First-principles data

## cubic nickel monoaluminide (NiAl) (space group No. 221), constant hydrostatic P = 4 GPa, tension ∥ [111], other σ$_{ij}$ relaxed, σ and ε referenced to the state under P alone
r2SCAN results
remark: past the first instability in r2SCAN
d$_{min}$(Ni–Al) at peak stress (neighbor pairs of the unstrained lattice): 2.43 angstrom
length of the longest original Ni–Al bond at the stress maximum: 3.07 angstrom
smallest nickel–nickel separation at maximum stress between atoms that were neighbours at zero strain: 3.01 angstrom
length of the longest original Ni–Ni bond at the stress maximum: 3.01 angstrom
smallest aluminum–aluminum separation at maximum stress between atoms that were neighbours at zero strain: 3.01 angstrom
length of the longest original Al–Al bond at the stress maximum: 3.01 angstrom

## Σ5 (310)[001] symmetric tilt GB in CsCl-type RuAl with Ni on Ru sites, solute concentration per unit boundary area: 3.55 nm⁻²
r2SCAN results
remark: the solute's site lies off the boundary plane
d$_{min}$(Ni-Al): 2.51 angstrom
d$_{min}$(Ni-Ru): 2.93 angstrom
nearest-neighbor Ni-Ni distance (shortest): 2.98 angstrom
net Bader charge of the Ni solute atom: -1.12 e
expansion normal to the boundary relative to the clean boundary: 0.00 angstrom